First-principles data

Formula	Space group	Case	Theory	Result
Ni2PdCuIn8	P422	-	DFT (PBEsol)	minimum optical phonon frequency ω_min at the Γ point (imaginary modes negative) 65.83 cm⁻¹
Mg2 Se3 Te2 Zn3	R3m, no. 160	-	SevenNet-0 (machine-learned potential)	bulk modulus K 46 GPa
Hf2 Pt1 S2 Se4	Cm, no. 8	-	r2SCAN+D3(BJ)	computed lowest direct bandgap 1.220 eV
Cd4 S4 Se1 Zn1	P1, no. 1	-0.5% uniaxial strain along [010]	sX-LDA	computed lowest direct bandgap 1.746 eV